{"compound": "ScCoC", "space_group": "P4_2/mmc, no. 131", "system": "spins ferromagnetic", "method": "WC", "density of states within about 0.4 eV of the Fermi level [states/eV per atom]": 0.653, "spin polarisation near the Fermi level [%]": -8.12}